r²SCAN+U run on orthorhombic LiNiAsO₄ (Pnma, no. 62) finished: stiffness coefficient c11 = 172 GPa, stiffness coefficient c12 = 65.8 GPa, stiffness coefficient c13 = 60.5 GPa, stiffness coefficient c22 = 176 GPa, stiffness coefficient c23 = 45.6 GPa, stiffness coefficient c33 = 221 GPa
r²SCAN+rVV10 run on WS2 (P-6m2) (remark: elastically unstable) finished: stiffness coefficient c11 = 234 GPa, stiffness coefficient c12 = 52.3 GPa, stiffness coefficient c13 = 4.7 GPa, stiffness coefficient c33 = 35.4 GPa, stiffness coefficient c44 = -7.7 GPa
r²SCAN+rVV10 run on monoclinic CrAsSe₄ (C2/m, no. 12) finished: stiffness coefficient c46 = -10.9 GPa
DFT (r2SCAN) run on hexagonal titanium iridium arsenide (Ti₆IrAs₂) (P6̄2m, no. 189) finished: stiffness coefficient c11 = 250 GPa, stiffness coefficient c12 = 119 GPa, stiffness coefficient c13 = 99.3 GPa, stiffness coefficient c33 = 187 GPa, stiffness coefficient c44 = 96.5 GPa
DFT (r2SCAN) run on Ti2Pt9Al (P4/mmm) finished: stiffness coefficient c11 = 364 GPa, stiffness coefficient c12 = 201 GPa, stiffness coefficient c13 = 200 GPa, stiffness coefficient c33 = 359 GPa, stiffness coefficient c44 = 131 GPa, stiffness coefficient c66 = 136 GPa
DFT (r2SCAN) run on ZrAuZn3 (P21/m) finished: stiffness coefficient c44 = 90.6 GPa, stiffness coefficient c55 = 47.2 GPa, stiffness coefficient c66 = 53.6 GPa, stiffness coefficient c15 = 5.1 GPa, stiffness coefficient c25 = 3.0 GPa, stiffness coefficient c35 = -2.0 GPa
DFT (r2SCAN) run on monoclinic ordered In₀.₅GaAl₀.₅S₃ (C2/c, no. 15) finished: stiffness coefficient c11 = 118 GPa, stiffness coefficient c12 = 44.9 GPa, stiffness coefficient c13 = 50.1 GPa, stiffness coefficient c22 = 128 GPa, stiffness coefficient c23 = 57.7 GPa, stiffness coefficient c33 = 135 GPa
DFT (r2SCAN) run on orthorhombic titanium tin antimonide (TiSnSb) (Fddd, no. 70) finished: stiffness coefficient c11 = 166 GPa, stiffness coefficient c12 = 64.5 GPa, stiffness coefficient c13 = 46.9 GPa, stiffness coefficient c22 = 142 GPa, stiffness coefficient c23 = 50.8 GPa, stiffness coefficient c33 = 185 GPa
DFT (r2SCAN) run on orthorhombic barium tin germanide (Ba₂SnGe₂) (Cmmm, no. 65) finished: stiffness coefficient c44 = 25.5 GPa, stiffness coefficient c55 = 36.0 GPa, stiffness coefficient c66 = 23.3 GPa
DFT (r2SCAN) run on cubic europium magnesium nickel hydride (EuMgNiH₄) (P2₁3, no. 198) finished: stiffness coefficient c11 = 94.3 GPa, stiffness coefficient c12 = 34.3 GPa, stiffness coefficient c44 = 36.4 GPa
DFT (r2SCAN) run on tetragonal intermetallic Lu₂Pd₂Pb (P4/mbm, no. 127) finished: stiffness coefficient c11 = 139 GPa, stiffness coefficient c12 = 72.4 GPa, stiffness coefficient c13 = 82.0 GPa, stiffness coefficient c33 = 118 GPa, stiffness coefficient c44 = 37.2 GPa, stiffness coefficient c66 = 30.9 GPa
r²SCAN+U run on monoclinic silver zinc nickel fluoride (AgZnNiF₆) (C2/c, no. 15) finished: stiffness coefficient c46 = -7.3 GPa